DFT results

gas-phase DI channel e⁻ + SiH₂ClBr → 2e⁻ + SiH₂Br⁺ + Cl / ωB97M-V//ωB97X-D3(BJ) (remark: not checked against measurements) / E_th (thermochemical, 0 K) 12.41 eV
the gas-phase ion-pair formation e⁻ + SnH(vinyl) → Sn(vinyl)⁺ + H⁻ + e⁻ / CCSD(T)//ωB97X-D3(BJ) (remark: not checked against measurements) / E_th (thermochemical, 0 K) 8.64 eV
gas-phase dissociative ionization e⁻ + Fe(CO)3(NCMe) → Fe(CO)2(NCMe) + CO⁺ + 2 e⁻, NCMe: acetonitrile / B2GP-PLYP-D3(BJ)//ωB97X-D3(BJ) (remark: not checked against measurements; spin-contaminated; a ground state's spin is unsure; an electronic state is unsure) / E_th (thermochemical, 0 K) 16.01 eV
e + CH₂FCN → CN + CH₂F+ + 2e (dissociative ionization, gas phase), parent molecule: fluoroacetonitrile / B2GP-PLYP-D3(BJ)//ωB97X-D3(BJ) (remark: this method's mean absolute error is over its lab check's limit) / E_th (thermochemical, 0 K) 14.09 eV
gas-phase dissociative ionization e⁻ + AlCl3(py) → AlCl2(py)⁺ + Cl + 2 e⁻, py: pyridine / r2SCAN-D4//ωB97X-D3(BJ) (remark: not checked against measurements) / E_th (thermochemical, 0 K) 10.85 eV
gas-phase dissociative electron attachment e⁻ + SiMe3(NiPr2) → SiMe2(NiPr2)⁻ + CH3 / r2SCAN-D4//ωB97X-D3(BJ) (remark: not checked against measurements) / E_th (thermochemical, 0 K) 2.73 eV
the gas-phase ion-pair formation e⁻ + IrClBr2 → IrClBr⁺ + Br⁻ + e⁻ / CCSD(T)//ωB97X-D3(BJ) (remark: not checked against measurements; a ground state's spin is unsure) / E_th (thermochemical, 0 K) 8.52 eV
gas-phase dissociative electron attachment e⁻ + GaH2Ph → GaHPh + H⁻ / B2GP-PLYP-D3(BJ)//ωB97X-D3(BJ) (remark: not checked against measurements) / E_th (thermochemical, 0 K) 2.88 eV
electron-impact ion-pair formation from gas-phase BFBr₂ giving BBr₂⁺ and F⁻ / ωB97M-V//ωB97X-D3(BJ) (remark: not checked against measurements) / E_th (thermochemical, 0 K) 10.78 eV
the gas-phase dissociative electron attachment e⁻ + ZnH(NEtMe) → Zn(NEtMe) + H⁻ / PBE0-D3(BJ)//ωB97X-D3(BJ) (remark: not checked against measurements) / E_th (thermochemical, 0 K) 2.78 eV
electron-induced heterolytic dissociation Pt(CO)₄ → Pt(CO)₃⁻ + CO⁺ in the gas phase / ωB97M-V//ωB97X-D3(BJ) (remark: not checked against measurements) / E_th (thermochemical, 0 K) 13.68 eV
the gas-phase dissociative electron attachment e⁻ + IrH3 → IrH2 + H⁻ / PBE0-D3(BJ)//ωB97X-D3(BJ) (remark: not checked against measurements) / E_th (thermochemical, 0 K) 2.49 eV
gas-phase ion-pair formation e⁻ + SiF(NHMe) → SiF⁻ + NHMe⁺ (rearranged) + e⁻ / B2GP-PLYP-D3(BJ)//ωB97X-D3(BJ) (remark: not checked against measurements) / E_th (thermochemical, 0 K) 9.56 eV
the gas-phase dissociative electron attachment e⁻ + FeOBr → FeBr⁻ + O / ωB97M-V//ωB97X-D3(BJ) (remark: not checked against measurements; unsure, as CCSD(T) disagrees) / E_th (thermochemical, 0 K) 2.64 eV
reaction SiHBr₂I(g) + e⁻ → SiHBrI⁻(g) + Br(g) / PBE0-D3(BJ)//ωB97X-D3(BJ) (remark: not checked against measurements) / E_th (thermochemical, 0 K) 1.18 eV
gas-phase dissociative ionization e⁻ + MoCl4(NEtMe) → MoCl4⁺ + NEtMe + 2 e⁻ / PBE0-D3(BJ)//ωB97X-D3(BJ) (remark: not checked against measurements) / E_th (thermochemical, 0 K) 10.56 eV
gas-phase DI channel e⁻ + GeH₂(OH) → 2e⁻ + GeH(OH)⁺ + H / PBE0-D3(BJ)//ωB97X-D3(BJ) (remark: not checked against measurements) / E_th (thermochemical, 0 K) 10.75 eV
the gas-phase dissociative ionization e⁻ + NI2 → NI + I⁺ + 2 e⁻ / B2GP-PLYP-D3(BJ)//ωB97X-D3(BJ) (remark: not checked against measurements) / E_th (thermochemical, 0 K) 11.54 eV
the gas-phase dissociative ionization e⁻ + TaFCl3 → TaCl3⁺ + F + 2 e⁻ / r2SCAN-D4//ωB97X-D3(BJ) (remark: not checked against measurements) / E_th (thermochemical, 0 K) 13.45 eV
gas-phase DI channel e⁻ + CHF₂OCH₃ → 2e⁻ + CH₃OCHF⁺ + F, parent molecule: difluoromethyl methyl ether / r2SCAN-D4//ωB97X-D3(BJ) / E_th (thermochemical, 0 K) 12.13 eV
gas-phase dissociative ionization e⁻ + Si(OH)2(OMe)2 → Si(OH)2(OMe)⁺ + OCH3 + 2 e⁻ / r2SCAN-D4//ωB97X-D3(BJ) (remark: not checked against measurements) / E_th (thermochemical, 0 K) 11.56 eV
electron-impact ion-pair formation from gas-phase GeCl(OH)₂ giving Ge(OH)₂⁺ and Cl⁻ / ωB97M-V//ωB97X-D3(BJ) (remark: not checked against measurements) / E_th (thermochemical, 0 K) 7.92 eV
the gas-phase dissociative ionization e⁻ + InMe(NH2)2 → InMe(NH2) + NH2⁺ + 2 e⁻ / ωB97M-V//ωB97X-D3(BJ) (remark: not checked against measurements) / E_th (thermochemical, 0 K) 14.28 eV
gas-phase ion-pair formation e⁻ + n-C3F7I → CF3CF2CFI⁺ + F⁻ + e⁻, parent molecule: heptafluoro-1-iodopropane / B2GP-PLYP-D3(BJ)//ωB97X-D3(BJ) (remark: not checked against measurements) / E_th (thermochemical, 0 K) 9.85 eV